First-principles data

Task: estimate the r2SCAN meta-GGA result for InPdRhLa (space group P-3m1, #164).
Answer: field gradient Vzz (Pd) 3.69 ×10²¹ V/m², field gradient's asymmetry (Pd) 0.00, quadrupole coupling size (Pd) 58.8 MHz and highest NQR line (Pd) 17.7 MHz

Task: estimate the r2SCAN meta-GGA result for RuSbP (space group P21/c, #14).
Answer: nearest neighbours (Ru–P) 2.29 Å and nearest neighbours (Sb–P) 2.63 Å

Q: What does r²SCAN+rVV10 shifted to the HSE06 gap give for UHgLiCl6 (space group P312, #149)?
A: The refractive index at long wavelengths is 2.00, the electronic permittivity is 4.00, the refractive index at 589 nm is 1.41, the birefringence at long wavelengths is 0.141, the birefringence at 589 nm is 0.632 and the onset of direct absorption at 1 per μm is 1.59 eV.

Q: What does r2SCAN meta-GGA give for InGa3Sn3 (space group R-3)?
A: The states at Fermi level with spin-orbit coupling is 0.43 per eV per atom.